At the hybrid DFT (HSE06) level, NaAg3Al2B2S8 in C2 shows a calculated band gap of 3.35 eV.